First-principles data

Mn2RuO6 in P42/mnm, (211) surface by r²SCAN -> surface energy 1.63 J/m²
(1 0 0)-oriented Bi3 Br10 Cs5 F4 surface in Fm-3m by r²SCAN (remark: perhaps lowered by a distortion) -> surface energy 0.17 J/m²
(1 1 0)-oriented Co1 Pd5 Ti2 surface in I4/mmm by r²SCAN -> surface energy 2.04 J/m²
(0 0 1)-oriented Te1 W3 surface in P4/nmm by r²SCAN -> surface energy 0.06 J/m²
(0001)-oriented Ge1 Nb8 Ta1 surface in R-3m by r²SCAN -> surface energy 1.96 J/m²
(0001)-oriented Al10 Mn3 surface in P63/mmc by r²SCAN -> surface energy 1.41 J/m²
(0001)-oriented C4 Sb1 Zr5 surface in P63/mmc by r²SCAN -> surface energy 1.46 J/m²
(01-12)-oriented Ga1 Ir4 Mn1 surface in P-3m1 by r²SCAN -> surface energy 1.83 J/m²
Ti4Co3Pd9 in P-3m1, (10-10) surface by r²SCAN -> surface energy 1.92 J/m²
(1 1 0)-oriented CuAl2-type FeGe2 surface by GGA-PBEsol -> surface energy 1.38 J/m²
(1 0 0)-oriented Fe1 K1 O2 surface in Cc by r²SCAN -> surface energy 0.60 J/m²
(0 2 -1)-oriented Br4 Cd1 Cu1 F24 Nb4 surface in P-1 by r2SCAN+rVV10 -> surface energy 0.15 J/m²